First-principles data

As2CaFeNi in I-4m2, #119 was studied in r2SCAN (remark: not the ground state), where its length of lattice vector a equals 4.022 Å, its c equals 10.51 Å, its crystallographic density Dx equals 5.950 g/cc, its average nearest-neighbor distance equals 2.525 Å and its shortest interatomic contact equals 2.366 Å. Zirconium replacing lanthanum (next to 1 Ag and 2 Rh) in AgLa8Rh5 in I-4, #82 (substitution level 1/16) was studied in HSE06 (remark: doubtful), where its substitution energy E_sub equals 0.64 eV. Within HSE06, a MoN4Ta3(110) slab in P2/m, #10 (5.0 Å thick layer) (remark: doubtful: it includes the strain energy of another functional's geometry) is found to have a surface energy per unit area of 2.26 J/m². Within r2SCAN+rVV10, FeO6RuSr in P312, #149 (remark: doubtful: the gap is so narrow that the bands may be inverted) is found to have a reciprocal of the direction-averaged inverse hole effective mass of 3.055 mₑ. Within PET-OMat-S (machine-learned potential), Si substituting for Al (site 1 of 3) in In3Al3NP5 in P3m1 (1 in 9) is found to have a substitution energy E_sub of 1.11 eV. Within PBEsol, lithium replacing nickel in AgCCa2Ni in P4/mmm, #123 (12.5% Li-doped) is found to have a DOS near EF (about ±0.4 eV) of 0.386 states/eV per atom. Within HSEsol, sulfur replacing selenium (site 2 of 3) in a sheet of Mo2Se3Te (substitution level 1/18) (remark: doubtful) is found to have an ionisation energy of 5.90 eV. Co6Cu in C2/m, #12 was studied in PBEsol, where its DOS near EF (about ±0.4 eV) equals 1.044 states/eV per atom, its spin polarization ratio near the Fermi energy equals -63.43 % and its largest local spin magnetic moment μ_spin equals 1.656 Bohr magnetons. Neutral antisite germanium on the silicon sublattice in GeN8Si4Sn in I-4, #82 (28-site supercell) was studied in HSE06, where its calculated largest spacing between adjacent energy levels near the Fermi level equals 4.138 eV and its calculated highest occupied to lowest unoccupied eigenvalue gap equals 4.138 eV. A neutral antimony monovacancy in GeSb2Zr6 in P31m, #157 (27-site supercell) was studied in vdW-DF-C09, where its DOS near EF (about ±0.4 eV) equals 0.694 states/eV per atom. Within PBEsol, a Ni7Ti5(10-10) slab in P-3m1, #164 (12.4 Å thick layer) is found to have a surface energy per unit area of 2.38 J/m². Within r2SCAN, a Cu4Mg3Zr(10-10) slab in R-3m, #166 (5.1 Å thick layer) (remark: doubtful: the cells may differ in a second way, such as a distortion that only some of them made, so their differences needn't come from the stated change) is found to have a vertical distance between the film's topmost and bottommost nuclei of 4.841 Å. Within BEEF-vdW, a CrFe3Nb2(10-10) slab in P63/mmc, #194 (12.5 Å thick layer) (remark: doubtful: it includes the strain energy of another functional's geometry) is found to have a surface energy per unit area of 2.90 J/m². Zirconium replacing titanium (site 2 of 2) in CrPt12Ti3 in P4/mmm, #123 (substitution level 1/6) was studied in rMS-RPBEl, where its DOS near EF (about ±0.4 eV) equals 0.569 states/eV per atom, its spin polarization ratio near the Fermi energy equals 33.67 %, its M_tot per cell equals 6.908 Bohr magnetons and its largest local spin magnetic moment μ_spin equals 3.328 Bohr magnetons. A slab model of the (100) surface of AuCuZr (approx. thickness 8 Å, Ti instead of the outermost Au) was studied in WC, where its net spin moment equals 0.00 μ_B/atom. a Pt5ScZn4(110) slab in P4/mmm, #123 (4.1 Å thick layer) was studied in r2SCAN+SOC (remark: doubtful: it includes the strain energy of another functional's geometry), where its surface energy per unit area equals 1.62 J/m².